DFT results

Ba3P6O6N8 (space group P-3, No. 147), n-type conduction; HSE06 with spin–orbit coupling; Seebeck coefficient at 300 K and a carrier concentration of 1e+18 cm⁻³ -605 uV/K; Seebeck coefficient at 300 K and a carrier concentration of 1e+19 cm⁻³ -409 uV/K; Seebeck coefficient at 300 K and a carrier concentration of 1e+20 cm⁻³ -227 uV/K; Seebeck coefficient at 300 K and a carrier concentration of 1e+21 cm⁻³ -82 uV/K
ZnCdHg2S4 (space group I-42m, No. 121), p-type transport; HSE06 with spin–orbit coupling; Seebeck coefficient at 300 K and a carrier concentration of 1e+18 cm⁻³ 543 uV/K; Seebeck coefficient at 300 K and a carrier concentration of 1e+19 cm⁻³ 347 uV/K; Seebeck coefficient at 300 K and a carrier concentration of 1e+20 cm⁻³ 169 uV/K; Seebeck coefficient at 300 K and a carrier concentration of 1e+21 cm⁻³ 62 uV/K